{"formula": "Ge5Si3", "sg": "Pm", "case": "+1.2% biaxial strain in the (001) plane", "xc": "PBEsol", "strain energy [meV atom⁻¹]": 3.489, "direction-averaged in-plane stress σip (positive for tension) [GPa]": 2.114}
{"formula": "SrZnSi", "sg": "P63/mmc, no. 194", "case": "constrained to the BaZnSi lattice", "xc": "PBEsol+SOC", "calculated band gap Eg [eV]": 0.00}